Ga$_{2}$Se$_{2}$S$_{3}$ (space group Cm) was studied in LDA (remark: doubtful: it includes the strain energy of another functional's geometry), where its ΔH$_{mix}$ relative to Ga$_{2}$Se$_{5}$ (I4/m) and Ga$_{2}$S$_{5}$ (I4/m) equals -16.65 meV per atom.